Q: What does rev-vdW-DF2 give for the dissociation of adsorbed WI2 into adsorbed WI and I on W(110) (remark: the barrier may be too low, as DFT didn't follow the whole path)?
A: The W–I distance in the transition state, breaking bond is 4.18 Å, the absolute value of the transition-state imaginary frequency, frozen slab is 38 cm^-1 and the transition-state net Bader charge of the adsorbate is -0.91 e.